HSE06 gives Cu substituting for Co (next to 5 Co, 2 Nb and 6 Ti) in Ti5NbCo6 in C2/m (1 in 12) a ΔE$_{sub}$ of 0.51 eV. MACE-MPA-0 (machine-learned potential) predicts that Au$_\text{Pb}$ in triclinic K$_2$PbSeTe in P-1, No. 2 (1 in 6) has a ΔE$_{sub}$ of 0.45 eV. mBEEF predicts that Al$_\text{Co}$ in orthorhombic Ca$_2$CoC$_2$N$_2$ in Ibam, No. 72 (1 in 4) (remark: doubtful: it includes the strain energy of another functional's geometry) has a ΔE$_{sub}$ of 1.66 eV. PBEsol predicts that Pb$_\text{Bi}$ in hexagonal Ti$_6$ZnBi in P-6m2, No. 187 (1 in 6) has a ΔE$_{sub}$ of 0.18 eV. r2SCAN predicts that Hf substituting for Ti in TiMnCoPt in F-43m (1 in 8) (remark: doubtful: it includes the strain energy of another functional's geometry) has a ΔE$_{sub}$ of -0.10 eV. PET-OMat-S (machine-learned potential) gives Al$_\text{Ni}$ in YbNiSb half-Heusler (1 in 8) a ΔE$_{sub}$ of 3.22 eV. mBEEF predicts that Ca substituting for Pd in PdTe2 in P-3m1 (1 in 9) (remark: doubtful: it includes the strain energy of another functional's geometry) has a ΔE$_{sub}$ of 0.20 eV. r2SCAN predicts that Rh$_\text{Ta}$ in ferroelectric lithium tantalate (1 in 8) has a ΔE$_{sub}$ of 9.63 eV. r2SCAN gives a Zn atom occupying an Al lattice site (site 3 of 3) in triclinic InGaAl3Sb5 in P1 (1 in 9) (remark: doubtful) a ΔE$_{sub}$ of 0.54 eV. r2SCAN+SOC predicts that Bi$_\text{Zn}$ in monoclinic ZnInGeAs$_3$ in Cm, No. 8 (1 in 6) (remark: doubtful: it includes the strain energy of another functional's geometry) has a ΔE$_{sub}$ of 2.46 eV. r2SCAN+D3(BJ) gives I$_\text{Te}$ (site 1 of 3) in triclinic Mo$_4$Se$_5$Te$_3$ in P1, No. 1 (1 in 6) a ΔE$_{sub}$ of 0.88 eV. r2SCAN+rVV10 predicts that P substituting for Te (site 2 of 5) in SnGe7Se3Te5 in Pm (1 in 10) (remark: doubtful: it includes the strain energy of another functional's geometry) has a ΔE$_{sub}$ of 0.49 eV. r2SCAN+rVV10 predicts that Zn substituting for Co in CoSi4 in I4/mmm (1 in 5) has a ΔE$_{sub}$ of 3.87 eV. HSE06 gives La$_\text{Ca}$ in monoclinic CaY$_2$HfAs$_4$ in P2/m, No. 10 (1 in 4) a ΔE$_{sub}$ of -0.96 eV. vdW-DF predicts that Ba substituting for Rb (site 2 of 2) in Rb2Po3 in Cc (1 in 12) (remark: doubtful: it includes the strain energy of another functional's geometry) has a ΔE$_{sub}$ of -1.46 eV. PET-OMat-S (machine-learned potential) predicts that Zn substituting for Pt (site 4 of 5) in Pt5Cu3 in P1 (1 in 15) has a ΔE$_{sub}$ of -0.87 eV. N12 gives I$_\text{Se}$ in 1T-vanadium diselenide in P-3m1, No. 164 (1 in 18) (remark: doubtful: it includes the strain energy of another functional's geometry) a ΔE$_{sub}$ of -0.10 eV. PBEsol predicts that Hf$_\text{Ni}$ in nickel orthosilicate spinel (1 in 8) has a ΔE$_{sub}$ of -5.25 eV. PBEsol predicts that W$_\text{Zn}$ in cubic zinc telluride (1 in 16) has a ΔE$_{sub}$ of 4.78 eV. HSE06 gives Ta$_\text{Nb}$ in tetragonal TiNbAl$_2$ in P4/mmm, No. 123 (1 in 8) a ΔE$_{sub}$ of 0.23 eV. PET-OMat-S (machine-learned potential) predicts that P substituting for B in Co21Ga2B6 in Fm-3m (1 in 6) has a ΔE$_{sub}$ of -0.54 eV. r2SCAN predicts that Pb$_\text{Ga}$ in tetragonal Y$_2$Rh$_3$GaGe$_4$ in P-4m2, No. 115 (1 in 4) has a ΔE$_{sub}$ of 1.45 eV. r2SCAN predicts that W$_\text{Y}$ in fergusonite-type yttrium orthovanadate (1 in 4) has a ΔE$_{sub}$ of 7.58 eV. r2SCAN gives Sc$_\text{Zr}$ (18-fold site) in hexagonal Zr$_2$Co$_{12}$P$_7$ in P-6, No. 174 (1 in 4) a ΔE$_{sub}$ of -0.10 eV. rMS-RPBEl gives Cd$_\text{Ag}$ in orthorhombic PtAgF$_4$ in Fmmm, No. 69 (1 in 4) (remark: doubtful: it includes the strain energy of another functional's geometry) a ΔE$_{sub}$ of -2.72 eV. MACE-MPA-0 (machine-learned potential) gives I$_\text{S}$ in 2H-tantalum disulfide in P6$_3$/mmc, No. 194 (1 in 16) (remark: doubtful: it includes the strain energy of another functional's geometry) a ΔE$_{sub}$ of 0.84 eV. LDA predicts that Sn$_\text{Si}$ in hexagonal Mn$_2$Ni$_3$Si in P6$_3$/mmc, No. 194 (1 in 6) (remark: doubtful: it includes the strain energy of another functional's geometry) has a ΔE$_{sub}$ of 2.27 eV. PBEsol predicts that W$_\text{Lu}$ (site 2 of 2) in monoclinic LSO in P2$_1$/c, No. 14 (1 in 8) has a ΔE$_{sub}$ of 7.99 eV. MACE-MPA-0+D3(BJ) (machine-learned potential) predicts that Sc$_\text{Hf}$ (site 3 of 4) in monoclinic Hf$_4$SSe$_3$Te$_4$ in Pm, No. 6 (1 in 8) has a ΔE$_{sub}$ of -0.33 eV. BEEF-vdW gives Cd substituting for Sn in Ca3Ir4Sn4 in I-42m (1 in 12) a ΔE$_{sub}$ of 1.15 eV. HSE06 predicts that Ga$_\text{Si}$ (9-fold site) in rhombohedral PdNi$_2$Si$_4$ in R-3m, No. 166 (1 in 16) has a ΔE$_{sub}$ of -0.16 eV. r2SCAN predicts that Si$_\text{P}$ (site 3 of 3) in monoclinic In$_7$NP$_6$ in Cm, No. 8 (1 in 12) has a ΔE$_{sub}$ of 1.98 eV.